Calculated properties

Compound  Space group  Case  Theory  ΔQ in the one-dimensional configuration coordinate diagram (+1/0) [amu^½ Å]  Largest single-atom relaxation between charge states +1 and 0 [angstrom]
monoclinic HfO2  P21/c  Sr on Hf's site, net spin 1 μB at charge +1 and 0 μB at charge 0, in a metastable form at charge 0  DFT (r2SCAN)  2.75  0.30